Computed values

formula	system	functional	remark	weakening of adsorption relative to the clean surface (positive if weaker) [eV]
SiH2CH3* on Si-terminated C54-TiSi2(111) with 1.7 preadsorbed C6H6* per nm²	supercell area of 1.82 nm²	optB88-vdW//rev-vdW-DF2	the same calculation in rev-vdW-DF2 missed its lab check on clean surfaces; the clean surface's cell may differ in width	-0.06